{"compound": "Ba2CuNiO4", "space_group": "No. 12", "system": "-2% equibiaxial strain in (001)", "method": "r²SCAN", "max. atomic spin moment m_s [μ_B]": 0.562, "total energy per atom referenced to zero strain [meV per atom]": 8.163, "mean in-plane stress σ_∥ (positive = tensile) [GPa]": -4.252}
{"compound": "ZrGeO4", "space_group": "No. 31", "method": "PET-OMat-S (machine-learned potential)", "arithmetic mean of the Voigt and Reuss shear moduli [GPa]": 102.5, "E_Hill [GPa]": 262.0, "polycrystalline Poisson's ratio ν (Hill average)": 0.278, "isotropic aggregate V_P [km/s]": 7.772, "shear sound speed (polycrystalline) [km/s]": 4.309, "Debye characteristic temperature from elastic data [K]": 634.6}
{"compound": "PdSnS4", "space_group": "No. 12", "method": "LDA", "volume [Å^3/atom]": 19.3}
{"compound": "IrPt4", "space_group": "No. 87", "method": "MACE-MPA-0 (machine-learned potential)", "remark": "without LO-TO splitting", "highest phonon wavenumber at q = 0 (without LO–TO splitting) [cm^-1]": 161}
{"compound": "Ag2MnPbSe4", "space_group": "No. 121", "method": "GGA-PBEsol", "remark": "doubtful: it relaxed to a cell whose proportions differ from the given one's by over 8%; without LO-TO splitting", "highest phonon wavenumber at q = 0 (without LO–TO splitting) [cm^-1]": 261}
{"compound": "tetragonal rutile SnO2", "system": "(110) biaxial strain, ε_∥ = +3.6%, ε_⊥ = 0", "measured": "SnO2 (P42/mnm): band gap = 3.6 eV (n-type)", "method": "GLLB-SC", "theoretical energy band gap [eV]": 2.10}
{"compound": "Cd2Ga2S5", "space_group": "No. 164", "system": "in the unit cell of Mg2Ga2S5", "method": "BEEF-vdW", "lowest optical phonon frequency at Γ (imaginary shown as negative) [cm^-1]": 39.70}
{"compound": "Cs2Rb2HFBr2", "space_group": "No. 10", "method": "r²SCAN", "remark": "doubtful: the cell and its end members may not have kept one structure", "mixing enthalpy with respect to P2/m Rb4HFBr2 and P2/m Cs4HFBr2 [meV per atom]": 15.29}
{"compound": "ZrAgGa2", "space_group": "P4/mmm", "system": "+3% biaxial strain in the (001) plane, other dimensions held", "method": "MS2", "density of states N(E) averaged over approximately E_F ± 0.2 eV [states/eV per atom]": 0.365, "average Fermi velocity [10⁵ m/s]": 6.308}
{"compound": "BaMn2Ge2", "space_group": "No. 139", "method": "PBEsol+SOC", "magnetic moment [μB/atom]": 0.85}
{"compound": "Pt3Cd", "space_group": "Pm-3m", "method": "MS-B86bl", "density of states N(E) averaged over approximately E_F ± 0.2 eV [states/eV per atom]": 0.894, "average Fermi velocity [10⁵ m/s]": 4.445}
{"compound": "KAcPb2Se4", "space_group": "I4/mmm", "method": "GGA-PBEsol", "ΔH_f [eV per atom]": -1.13}